Simulation summary

Sc4Rh7Ge6 (Im-3m), Mg-for-Sc substitution (Mg_Sc), 1 in 8 by DFT-PBEsol => density of states within about 0.4 eV of the Fermi level 0.421 states/eV per atom
TiPt6Sn (P4/mmm), neutral Ti on the Sn site (Ti_Sn), 32-atom cell by DFT-r2SCAN => density of states within about 0.4 eV of the Fermi level 0.445 states/eV per atom
Ca2Cu4ZnGe3 (P-4m2) by MS-B86bl => density of states within about 0.4 eV of the Fermi level 0.391 states/eV per atom
Pt6Cu5Sb (Immm) by DFT-PBEsol => density of states within about 0.4 eV of the Fermi level 0.457 states/eV per atom, shear modulus (Hill average) 67.63 GPa, Young's modulus (Hill average) 183.6 GPa, Poisson's ratio (Hill average) 0.358, longitudinal speed of sound in a polycrystal 4.369 km/s, transverse speed of sound in a polycrystal 2.057 km/s
Pd2AsTe (P21/c) by DFT-r2SCAN => density of states within about 0.4 eV of the Fermi level 0.457 states/eV per atom
Y5Ir3 (P63/mcm), Ca-for-Y substitution (Ca_Y) (14-fold site), 1 in 20 by r2SCAN+rVV10 => density of states within about 0.4 eV of the Fermi level 0.632 states/eV per atom
Sn2GeTe4 (P-1), Sb-for-Sn substitution (Sb_Sn), 1 in 10 by DFT-r2SCAN => density of states within about 0.4 eV of the Fermi level 0.359 states/eV per atom
Pd2CuSn (P4/mmm), neutral Sn on the Cu site (Sn_Cu), 32-atom cell by DFT-PBEsol => density of states within about 0.4 eV of the Fermi level 0.499 states/eV per atom
Ba2Ga3Si (P-6m2), neutral Ba interstitial, 24-atom cell by DFT-PBEsol => density of states within about 0.4 eV of the Fermi level 0.482 states/eV per atom
TaSe2 (Cmce) by HSE06+D3(BJ) => density of states within about 0.4 eV of the Fermi level 0.565 states/eV per atom
YNi2Zn3 (P6/mmm), Lu substituting for Y, 1 in 6 by DFT-HSE06 => density of states within about 0.4 eV of the Fermi level 0.446 states/eV per atom
Co2ZrSi2 (I4/mmm) by rSCAN => density of states within about 0.4 eV of the Fermi level 0.510 states/eV per atom
Ti4Nb4Mo4Co3Cu (P-43m) by HISS => density of states within about 0.4 eV of the Fermi level 0.473 states/eV per atom
ScZr3N (Pm-3m), neutral Zr vacancy (V_Zr), 35-atom cell by r2SCAN+rVV10+SOC => density of states within about 0.4 eV of the Fermi level 0.876 states/eV per atom
CrTi2NbN4 (P2/m), Mo-for-Nb substitution (Mo_Nb), 1 in 4 by HLE17 => density of states within about 0.4 eV of the Fermi level 0.552 states/eV per atom, spin polarisation near the Fermi level 16.45 %, net spin moment of the cell 9.88 μB, largest spin moment on one atom 3.014 μB
Hf3S3Se2Te (P3m1), P-for-Te substitution (P_Te), 1 in 4 by HSE06+D3(BJ) => density of states within about 0.4 eV of the Fermi level 0.076 states/eV per atom
Zr6AuBi2 (P31m) by SG4 => density of states within about 0.4 eV of the Fermi level 0.752 states/eV per atom
Ti2Co3Ni4Al5 (P4mm) by DFT-PBEsol => density of states within about 0.4 eV of the Fermi level 0.701 states/eV per atom
kappa-Zr9Mo4O3, N-for-O substitution (N_O), 1 in 6 by DFT-HSE06 => density of states within about 0.4 eV of the Fermi level 0.469 states/eV per atom
rocksalt LuS, Cl-for-S substitution (Cl_S), 25% Cl by HISS => density of states within about 0.4 eV of the Fermi level 0.330 states/eV per atom
Nb8Al (Fmmm), Zr-for-Nb substitution (Zr_Nb) (next to 2 Al and 12 Nb), 12.5% Zr by SCAN => density of states within about 0.4 eV of the Fermi level 1.052 states/eV per atom
Sr10Si10O (C2/m), Ca substituting for Sr (14-fold site), 1 in 20 by HISS+SOC => density of states within about 0.4 eV of the Fermi level 0.219 states/eV per atom
Y4C5 (Pbam) by DFT-PBEsol => density of states within about 0.4 eV of the Fermi level 0.362 states/eV per atom
Sr2Ag3InBi4 (C222) by DFT-PBEsol => density of states within about 0.4 eV of the Fermi level 0.307 states/eV per atom